Calculations on AuCuFe₂O₄ (P6̄m2, hexagonal) ((0001) in-plane biaxial strain of -2.4%) with PET-OMat-S (machine-learned potential) yield an energy relative to the unstrained cell of 9.896 meV/atom and a mean in-plane stress, positive in tension of -5.405 GPa.